PdCuGe (C2/m, No. 12)
functional: DFT (r2SCAN)
abs(C_Q) for Cu: 6.99 MHz
max. NQR freq. (Cu): 3.65 MHz
main component V_zz of the EFG tensor at Ge: 7.33 ×10²¹ V/m²
asymmetry parameter of the electric field gradient at Ge: 0.69
abs(C_Q) for Ge: 34.7 MHz
max. NQR freq. (Ge): 5.56 MHz

Mg₃₀CoAlO₃₂ (P4/mmm, No. 123)
functional: r²SCAN+U
abs(C_Q) for Al: 8.40 MHz
max. NQR freq. (Al): 2.52 MHz

NaSr₃Sb₂H (Immm, No. 71)
functional: r²SCAN+rVV10
abs(C_Q) for Sb: 65.2 MHz
max. NQR freq. (Sb): 18.6 MHz
main component V_zz of the EFG tensor at H: 0.24 ×10²¹ V/m²
asymmetry parameter of the electric field gradient at H: 0.64
abs(C_Q) for H: 0.016 MHz
max. NQR freq. (H): 0.015 MHz

HfCoPt₂ (I4/mmm, No. 139)
functional: DFT (r2SCAN)
abs(C_Q) for Co: 38.2 MHz
max. NQR freq. (Co): 8.18 MHz

CaIrGe (P4/nmm, No. 129)
functional: DFT (r2SCAN)
abs(C_Q) for Ge: 10.6 MHz
max. NQR freq. (Ge): 1.77 MHz

K₂SCl₄ (I4/mmm, No. 139)
functional: r²SCAN+rVV10
abs(C_Q) for S: 83.5 MHz
max. NQR freq. (S): 41.7 MHz
main component V_zz of the EFG tensor at Cl: 19.3 ×10²¹ V/m²
asymmetry parameter of the electric field gradient at Cl: 0.05
abs(C_Q) for Cl: 38.2 MHz
max. NQR freq. (Cl): 19.1 MHz

Bi₂ZnF₁₁ (Ibam, No. 72)
functional: DFT (r2SCAN)
abs(C_Q) for Zn: 21.3 MHz
max. NQR freq. (Zn): 6.21 MHz

Ru(NH₃)₂(NO)Cl₃ (P2₁/c, No. 14)
functional: r²SCAN+rVV10
abs(C_Q) for O: 5.01 MHz
max. NQR freq. (O): 1.50 MHz

C14H9ClN4O5S (P-1)
functional: r²SCAN+rVV10
abs(C_Q) for Cl: 74.3 MHz
max. NQR freq. (Cl): 37.3 MHz

Li₂Mg[B₆O₇(OH)₆]₂·2H₂O (P1̄, No. 2)
functional: r²SCAN+rVV10
abs(C_Q) for Mg: 9.29 MHz
max. NQR freq. (Mg): 2.64 MHz

BaEr2ZnO5 (Pnma)
functional: DFT (r2SCAN)
abs(C_Q) for Zn: 14.3 MHz
max. NQR freq. (Zn): 4.28 MHz

Ba₂Zn₃In₄Ge (P4̄m2, No. 115)
functional: DFT (r2SCAN)
abs(C_Q) for Ge: 36.4 MHz
max. NQR freq. (Ge): 6.06 MHz

MgMnCm2O6 (P21/c)
functional: r²SCAN+U
abs(C_Q) for Mn: 5.54 MHz
max. NQR freq. (Mn): 1.60 MHz

C₂₄H₂₂CuN₄O₁₀S₂ (P1̄, No. 2)
functional: r²SCAN+rVV10
abs(C_Q) for S: 0.581 MHz
max. NQR freq. (S): 0.293 MHz

Cs4GeSe4 (P42/nmc)
functional: r²SCAN+rVV10
abs(C_Q) for Ge: 4.12 MHz
max. NQR freq. (Ge): 0.686 MHz
main component V_zz of the EFG tensor at Se: 36.6 ×10²¹ V/m²
asymmetry parameter of the electric field gradient at Se: 0.13

CaNi4Ge6 (I-42m)
functional: DFT (r2SCAN)
abs(C_Q) for Ni: 5.80 MHz
max. NQR freq. (Ni): 3.02 MHz

Sc₂HfNi₉ (P6₃/mmc, No. 194)
functional: DFT (r2SCAN)
abs(C_Q) for Hf: 1628 MHz
max. NQR freq. (Hf): 349 MHz

ordered BiTeBr₀.₅Cl₀.₅ (P3m1, No. 156)
functional: r²SCAN+rVV10
abs(C_Q) for Cl: 0.174 MHz
max. NQR freq. (Cl): 0.087 MHz

MoRu₃ (P6₃/mmc, No. 194)
functional: DFT (r2SCAN)
abs(C_Q) for Ru: 21.0 MHz
max. NQR freq. (Ru): 6.20 MHz

MnHfSb₂O₈ (Cmmm, No. 65)
functional: r²SCAN+U
abs(C_Q) for Hf: 1831 MHz
max. NQR freq. (Hf): 392 MHz
main component V_zz of the EFG tensor at Sb: 12.1 ×10²¹ V/m²
asymmetry parameter of the electric field gradient at Sb: 0.93
abs(C_Q) for Sb: 159 MHz
max. NQR freq. (Sb): 42.6 MHz

Na₂Li₂B₂O₅ (Cmcm, No. 63)
functional: DFT (r2SCAN)
abs(C_Q) for B: 2.56 MHz
max. NQR freq. (B): 1.32 MHz

Ba2LaHfO6 (C2/m)
functional: DFT (r2SCAN)
abs(C_Q) for La: 17.8 MHz
max. NQR freq. (La): 3.73 MHz
main component V_zz of the EFG tensor at Hf: -3.66 ×10²¹ V/m²
asymmetry parameter of the electric field gradient at Hf: 0.55
abs(C_Q) for Hf: 298 MHz
max. NQR freq. (Hf): 61.9 MHz

CaBeAsH (R3̄m, No. 166)
functional: DFT (r2SCAN)
abs(C_Q) for As: 50.1 MHz
max. NQR freq. (As): 25.1 MHz
main component V_zz of the EFG tensor at H: 0.54 ×10²¹ V/m²
asymmetry parameter of the electric field gradient at H: 0.00
abs(C_Q) for H: 0.038 MHz
max. NQR freq. (H): 0.028 MHz

Sr₂Pt₃AlGe₄ (P4̄m2, No. 115)
functional: DFT (r2SCAN)
abs(C_Q) for Al: 5.83 MHz
max. NQR freq. (Al): 1.75 MHz

Ca2MgPd4Ge3 (P-4m2)
functional: DFT (r2SCAN)
abs(C_Q) for Mg: 1.59 MHz
max. NQR freq. (Mg): 0.477 MHz

La2Pd3Zn4Ga (P-4m2)
functional: DFT (r2SCAN)
abs(C_Q) for Ga: 23.7 MHz
max. NQR freq. (Ga): 11.8 MHz

ScZr2NbZn8 (R3m)
functional: DFT (r2SCAN)
abs(C_Q) for Nb: 25.1 MHz
max. NQR freq. (Nb): 4.18 MHz

SrIn(PO₄)₂ (C2/m, No. 12)
functional: DFT (r2SCAN)
abs(C_Q) for In: 77.1 MHz
max. NQR freq. (In): 11.8 MHz
main component V_zz of the EFG tensor at P: -1.41 ×10²¹ V/m²
asymmetry parameter of the electric field gradient at P: 0.51

CrCo4Ni (P4/mmm)
functional: DFT (r2SCAN)
abs(C_Q) for Ni: 2.06 MHz
max. NQR freq. (Ni): 1.03 MHz

La₆ZnGe (I4/mmm, No. 139)
functional: DFT (r2SCAN)
abs(C_Q) for Ge: 6.39 MHz
max. NQR freq. (Ge): 1.07 MHz

TaMo2Se6 (C2/m)
functional: r²SCAN+rVV10
abs(C_Q) for Mo: 4.71 MHz
max. NQR freq. (Mo): 1.41 MHz

SrCaCrNbO6 (Pc)
functional: r²SCAN+U
abs(C_Q) for Ca: 1.77 MHz
max. NQR freq. (Ca): 0.371 MHz
main component V_zz of the EFG tensor at Cr: 0.197 ×10²¹ V/m²
asymmetry parameter of the electric field gradient at Cr: 0.62
abs(C_Q) for Cr: 0.714 MHz
max. NQR freq. (Cr): 0.380 MHz